{"compound": "tetragonal ordered Sn0.5Ge0.5C3", "space_group": "P-42m", "method": "PET-OMat-S (machine-learned potential)", "shear modulus (Hill average) [GPa]": 138.3, "Young's modulus (Hill average) [GPa]": 342.3, "elastic constant C11 [GPa]": 321.7, "elastic constant C12 [GPa]": 139.5, "elastic constant C13 [GPa]": 143.9, "elastic constant C33 [GPa]": 490.7}
{"compound": "hexagonal MoP", "method": "RPBE", "density of states within about 0.2 eV of the Fermi level [states/eV per atom]": 0.415, "mean Fermi velocity [10⁵ m/s]": 5.884}
{"compound": "Ca3Hf3Cd2C2", "space_group": "P-4m2", "method": "DFT-PBEsol", "density of states within about 0.2 eV of the Fermi level [states/eV per atom]": 0.868}
{"compound": "A15 Mo3Sn", "method": "DFT-r2SCAN", "density of states within about 0.2 eV of the Fermi level [states/eV per atom]": 0.556}
{"compound": "In2AlAs2Sb", "space_group": "P3m1", "method": "DFT-PBEsol", "lattice constant a [Å]": 4.309, "lattice constant c [Å]": 10.59, "density [g/cm³]": 5.149, "mean distance to the nearest neighbour [Å]": 2.584, "shortest distance from Sb to its first shell of neighbours [Å]": 2.738, "longest distance from Sb to its first shell of neighbours [Å]": 2.805}
{"compound": "TaAl", "space_group": "P4/mmm", "method": "rSCAN", "remark": "doubtful", "density of states within about 0.2 eV of the Fermi level [states/eV per atom]": 0.379}
{"compound": "Ge9SnSi2", "space_group": "Cm", "method": "GFN1-xTB (tight binding)", "volume [Å³ per atom]": 24.4}
{"compound": "trigonal ordered ZnSe0.5Te0.5", "space_group": "P3m1", "method": "MACE-MPA-0 (machine-learned potential)", "elastic constant C44 [GPa]": 18.31, "Poisson's ratio (Hill average)": 0.306, "longitudinal speed of sound in a polycrystal [km/s]": 3.847, "transverse speed of sound in a polycrystal [km/s]": 2.035, "elastic Debye temperature [K]": 226.5}
{"compound": "BiPCr2O6", "space_group": "R3", "method": "PET-OMat-S (machine-learned potential)", "remark": "not the ground state", "elastic constant C44 [GPa]": 13.90}
{"compound": "orthorhombic ordered Sn0.25Ge0.75O2", "space_group": "Immm", "system": "uniaxial strain ε = +2.4% along [010]", "method": "HSE06@PBE", "calculated band gap [eV]": 2.87}
{"compound": "CdIn2SnO6", "space_group": "P-6m2", "method": "optB88-vdW", "calculated band gap [eV]": 0.00}
{"compound": "cubic Y3ScHg4", "space_group": "Im-3m", "method": "PET-OMat-S (machine-learned potential)", "bulk modulus [GPa]": 65}